Calculated properties

[r2SCAN+SOC] rhombohedral La4Sc (#166), pressure: 2 GPa: N(E) within ~0.2 eV of E_F = 1.459 states/eV per atom
[HISS] tetragonal Ag4BrIO (#107): calculated E_g = 1.6 eV
[GGA-PBEsol] cubic Cr2V (#227): density = 7.063 g/cm^3, average nearest-neighbor distance = 2.479 Å, a = 6.630 Å, average distance from the V site to its 16 nearest neighbors = 2.779 Å
[B1WC] rhombohedral AgScTe2 (#160): calculated E_g = 1.1 eV
[SevenNet-l3i5 (machine-learned potential)] monoclinic Br4K2RbTl (#10): Hill shear modulus = 5.74 GPa, isotropic Young's modulus in the Voigt–Reuss–Hill (VRH) scheme = 15.19 GPa, Hill-averaged Poisson ratio = 0.323, polycrystalline longitudinal sound velocity = 2.453 km/s, polycrystalline transverse sound velocity = 1.256 km/s, Debye temperature (elastic) = 123.3 K
[TM] LiKSO4 (I-4), on the lattice of LiAgSO4: calculated E_g = 5.8 eV
[r²SCAN] monoclinic ordered BeHg0.5Zn0.5S2 (#8): hole conductivity effective mass (directional harmonic mean) = 0.540 mₑ
[r²SCAN] orthorhombic ordered In0.25Al0.75P (#38), pressure: 1.5 GPa: mean atomic volume = 21 Å3/atom
[r2SCAN+D3(BJ)] trigonal Pt3SSe5 (#156): N(E) within ~0.2 eV of E_F = 0.095 states/eV per atom
[mBEEF] trigonal C2KPtRb (#156): mean atomic volume = 26 Å3/atom
[r2SCAN+SOC] MgAg2Se4 (I41/a): mean atomic volume = 22 Å3/atom
[PET-OMAD-S (machine-learned potential)] orthorhombic ordered Ga0.2Al0.8N (#44), uniaxially strained by -0.5% along [100]: mean κ_lat (T = 300 K) = 101.3 W/m·K, direction-averaged lattice contribution to the thermal conductivity at 300 K with every element isotopically pure = 104.7 W/m·K